gaseous GaCl(NEtMe)⁺, cation of: chloro(ethylmethylamido)gallium by ωB97M-V//ωB97X-D3(BJ) (remark: the ion is at best metastable) → multiplicity of the most stable spin state 1
gaseous Zn(dmae)⁺, cation of: (2-dimethylaminoethoxo)zinc by ωB97M-V//ωB97X-D3(BJ) (remark: the ion is at best metastable) → multiplicity of the most stable spin state 1
gaseous Co(NH2)2(CO)3 by ωB97M-V//ωB97X-D3(BJ) → lowest-energy spin multiplicity 2
gaseous NBr2⁺, cation of: nitrogen dibromide by ωB97M-V//ωB97X-D3(BJ) → multiplicity of the most stable spin state 1
gaseous IrH(PF3)2⁺, cation of: hydridobis(trifluorophosphine)iridium by ωB97M-V//ωB97X-D3(BJ) → multiplicity of the most stable spin state 2
gaseous WSCl, name: chlorosulfidotungsten by ωB97M-V//ωB97X-D3(BJ) → multiplicity of the most stable spin state 4
gaseous Ir(PH3)⁻, anion of: (phosphine)iridium by ωB97M-V//ωB97X-D3(BJ) (remark: a ground state's spin is unsure) → multiplicity of the most stable spin state 3
gaseous Zr(MeCp)Me(OMe)⁻, anion of: methoxo(methyl)(methylcyclopentadienyl)zirconium by ωB97M-V//ωB97X-D3(BJ) → multiplicity of the most stable spin state 1
gaseous Ni(N(CH3)2)Cp by ωB97M-V//ωB97X-D3(BJ) → lowest-energy spin multiplicity 3
gaseous CH2OH⁻, anion of: hydroxymethyl radical by ωB97M-V//ωB97X-D3(BJ) (remark: the ion is at best metastable) → multiplicity of the most stable spin state 1
gaseous CoCl2(PH3)⁻, anion of: dichloro(phosphine)cobalt by ωB97M-V//ωB97X-D3(BJ) → multiplicity of the most stable spin state 3
gaseous TaH3⁻, anion of: tantalum trihydride by ωB97M-V//ωB97X-D3(BJ) → multiplicity of the most stable spin state 4
gaseous In(thd), thd: 2,2,6,6-tetramethyl-3,5-heptanedionato by ωB97M-V//PBE0-D3(BJ) → multiplicity (2S + 1) of the ground state 1
gaseous BMeF⁻, anion of: fluoro(methyl)boron by ωB97M-V//ωB97X-D3(BJ) → multiplicity of the most stable spin state 1
gaseous Sn(SH)2, name: bis(sulfanyl)tin by ωB97M-V//ωB97X-D3(BJ) → multiplicity of the most stable spin state 1
gaseous CuCp(OH)⁻, rearranged, anion of: (cyclopentadienyl)(hydroxo)copper by ωB97M-V//ωB97X-D3(BJ) → multiplicity of the most stable spin state 1
gaseous NiCp2 by ωB97M-V//ωB97X-D3(BJ) → lowest-energy spin multiplicity 3
gaseous MoClI⁺, cation of: chloroiodomolybdenum by ωB97M-V//ωB97X-D3(BJ) → multiplicity of the most stable spin state 4
gaseous RuMeCl2⁻, anion of: dichloro(methyl)ruthenium by ωB97M-V//ωB97X-D3(BJ) → multiplicity of the most stable spin state 3
gaseous Rh(acac), acac: acetylacetonate by ωB97M-V//ωB97X-D3(BJ) (remark: a ground state's spin is unsure) → lowest-energy spin multiplicity 3
gaseous FeMe2⁻, anion of: dimethyliron by ωB97M-V//ωB97X-D3(BJ) → multiplicity of the most stable spin state 4
gaseous MoF4Cl⁺, cation of: chlorotetrafluoromolybdenum by ωB97M-V//ωB97X-D3(BJ) → multiplicity of the most stable spin state 1
gaseous Ni(NMe2), name: (dimethylamido)nickel by ωB97M-V//ωB97X-D3(BJ) → multiplicity of the most stable spin state 2
gaseous IrO2Cl⁺, cation of: chlorodioxoiridium by ωB97M-V//ωB97X-D3(BJ) → multiplicity of the most stable spin state 2